missing oxygen atom in amorphous In-Ga-Zn oxide with In, Ga and Zn in the atomic ratio 1:1:2, 162-atom sample no. 6
functional: HISS
remark: a learned potential made the glass; not checked against measurements
E_m (long-range, from the deepest site), q = +2: 1.37 eV

amorphous In-Ga oxide (In:Ga = 2:1), O atom (bonded to 3 In and 1 Ga; 3.58 Å from the defect) at interstitial H (charge -1; as a hydroxyl; nearest metals Ga at 2.4 Å, In at 2.6 Å, In at 2.6 Å, Ga at 2.8 Å and In at 2.9 Å)
functional: LAK on r2SCAN geometries
remark: such values missed their lab check; a learned potential made the glass; metals trap two of the electrons, and in HSE06 such forms are almost never as stable as charge +1
¹⁷O quadrupolar coupling constant C_Q: -2.68 MHz